First-principles data

formula  space group  system  theory  remark  result
trigonal In$_{3}$AlAs$_{2}$P$_{2}$  P3m1  -  HSE12+SOC  -  calculated energy band gap 1.42 eV
hexagonal Ta$_{4}$GaC$_{2}$P  P$\bar{6}$m2  -  DFT (PBEsol)  -  formation energy per atom -0.72 eV atom⁻¹
orthorhombic BaScAgS$_{2}$Se  Cmcm  under an applied pressure of 3 GPa  rev-vdW-DF2  -  volume per atom 22.9 A^3/atom
Mg3NCl2I  Pm  -  rVV10  without LO-TO splitting  highest optical phonon frequency at Γ 607 cm^-1
rhombohedral BaSrPdZn  R3m  -  DFT (PBEsol)  -  second-order elastic constant C$_{33}$ 24.31 GPa; second-order elastic constant C$_{44}$ 5.76 GPa; free-carrier plasma energy averaged over all directions 2.881 eV; in-plane Drude plasma frequency 2.951 eV; intraband plasma frequency ω$_{p}$ (E ∥ c) 2.734 eV; ρ$_{0λ}$ averaged over transport directions 28.63 10⁻¹⁶ Ω m²
trigonal Sr$_{3}$Se$_{2}$Te  P$\bar{3}$m1  -  PBEsol+D3  -  hole effective mass (harmonic mean over directions) 0.419 m_0
rhombohedral cadmium cyanamide  R$\bar{3}$m  [11$\bar{2}$0]–[1$\bar{1}$00] shear strain: +1.2%  r2SCAN meta-GGA  -  ΔE vs. the undeformed cell 0.178 meV/atom; τ 0.360 GPa
Sr2ZnO2I2  C2/m  -  r2SCAN+D3(BJ)-ATM  -  lowest optical-branch frequency at the BZ center (negative for an imaginary mode) 55.53 cm^-1; one-third of the trace of the high-frequency dielectric tensor 4.016; mean long-wavelength refractive index 2.004
TaNb2Ru6Pt3  C2/m  -  DFT (PBEsol)  -  calculated energy band gap 0.00 eV
rhombohedral Li$_{3}$NbSeTe$_{3}$  R3m  -  r2SCAN+D3(BJ)  doubtful  one-third of the trace of the high-frequency dielectric tensor 9.070; mean long-wavelength refractive index 3.012
cubic MnGe$_{4}$  Im$\bar{3}$m  -  DFT (PBEsol)  -  density of states within about 0.4 eV of the Fermi energy 0.609 states/eV per atom; spin polarisation near the Fermi level 5.16 %; maximum zone-centre phonon frequency ω$_{max}$ of the modelled cell 312.8 cm^-1; max. atomic spin moment m$_{s}$ 2.369 μB; G$_{VRH}$ 36.14 GPa; VRH-averaged elastic modulus E 92.60 GPa
orthorhombic Cr$_{2}$Mn  Cmcm  -  DFT-LDA  -  density of states within about 0.2 eV of the Fermi energy 1.296 states/eV per atom
monoclinic Au$_{6}$Bi$_{3}$Te$_{2}$Se  Cm  -  DFT (PBEsol)  -  θ$_{D}$ from elastic constants 151.0 K
CaYCuGa  F-43m  -  WC  -  density of states within about 0.2 eV of the Fermi energy 0.607 states/eV per atom; average band velocity magnitude at E$_{F}$ 4.665 10⁵ m/s
rhombohedral ZnSiS$_{3}$  R$\bar{3}$  -  rVV10  -  formation energy per atom -0.63 eV atom⁻¹
trigonal Mg$_{2}$Y$_{2}$LuIn  P$\bar{3}$m1  -  DFT (PBEsol)  -  density of states within about 0.2 eV of the Fermi energy 0.834 states/eV per atom